Computed values

At the DFT-r2SCAN level, the interface between bcc niobium (110) and fcc iridium (111) (stacking from bottom to top, 5:6 coincidence cell, strain ≤ 0.6%, close-packed rows rotated by 19° from one crystal to the next) (remark: an idealized interface) shows a net Bader charge per area of the lower Nb of 6.2 e/nm² and a net Bader charge per area of the upper Ir of -6.2 e/nm².